Compound & Symmetry & System & Theory & Electron work function [eV] \\
\hline
Hf-Co-Zn compound Hf₂Co₂Zn & - & film with its surfaces parallel to the (010) planes, about 10 Å thick (on the ordered crystal's own axes), with Ni for the outermost Co & r2SCAN & 4.1 \\
CaVGe3 & P63/mmc & (10-10) surface, 15.9 Å film & LDA & 4.1 \\
tantalum tungsten boride Ta₂WB₂ & No. 127 & (100) facet, 18.2 Å film & AM05 & 3.8 \\
Pt-Pd-Cu compound Pt₅PdCu₆ & No. 10 & (001) facet, 13.0 Å film & r2SCAN & 5.3 \\